Simulation summary

[DFT-HSE06] Ca0.25Ba0.75F2 in Pnma, disordered solid solution: calculated band gap with spin-orbit coupling = 8.91 eV
[r2SCAN+rVV10] Eu2PI in R-3m, (10-11) surface, ending in half a plane of I over Eu: work function = 2.59 eV
[DFT-r2SCAN] cubic Mn2S4Zn(1 1 0) surface in Fd-3m, top layer ZnMnS2, then S: work function = 5.41 eV
[DFT-r2SCAN] delta-InNi(1 1 1) surface, top layer In, then Ni: work function = 4.45 eV
[r2SCAN+U] monoclinic BaMn2O14Si4Sr2(1 0 0) surface in C2, top layer a half-occupied layer of BaMn2, then 2 O: outer atoms move out from slab middle (Ba) = -0.25 Å, outer atoms move out from slab middle (Mn) = -0.49 Å
[DFT-r2SCAN] orthorhombic ordered Sr0.5Ca1.5Sn(0 1 1) surface in Pmc21, top layer Ca, then Sn and Ca, from the bulk band edges: ionization energy = 2.94 eV
[DFT-r2SCAN] tetragonal CuGaS4Zn2(1 1 0) surface in I-42m, top layer Zn2S2, then CuGaS2, from the bulk band edges: electron affinity = 3.90 eV
[DFT-HSE06] monoclinic P2S7(1 0 0) surface in P21/c, top layer S, then S, P, S, S and S, from the bulk band edges: electron affinity = 3.96 eV